DFT results

According to r²SCAN, the Rb-Sn compound RbSn in I41/acd (temperature: 600, doping: 19) has a complexity factor with 10¹⁹ electrons per cm³ at 600 K of 2.8, a ratio of the best axis's peak power factor with electrons at 600 K to the worst axis's at that doping of 3.2, a complexity factor with 10¹⁹ holes per cm³ at 600 K of 0.4 and a ratio of the best axis's peak power factor with holes at 600 K to the worst axis's at that doping of 1.2.